First-principles data

Within DFT-PBEsol, the band of the Si-O stretch of OH bonded to Si (mixed with the bend of OH bonded to Si; motion of the slab's own bonds; 5 modes per cell) at the reacting site before the step O-H* + Hf(MeCp)2Me(OMe) → O-Hf(MeCp)Me(OMe)* + MeCpH on hydroxylated (101) face of α-cristobalite SiO2 with 4.9 OH nm⁻² present as single silanols (1.6 nm² cell) (remark: not checked against measurements) is found to have an IR band intensity per simulation cell (electric field along the surface normal) of 300 km/mol.